vdW-DF2 run on Pb5RuSn3 (Amm2, orthorhombic) finished: volume = 32.1 Å³/atom